Calculated properties

rhombohedral Li2IrMoO6 [R3] by PET-OMat-S (machine-learned potential) => V/N 10.2 A^3/atom
monoclinic W3S5Se [Cm], (001) plane strained biaxially by +3% by PBE+D3(BJ) => V/N 18.6 A^3/atom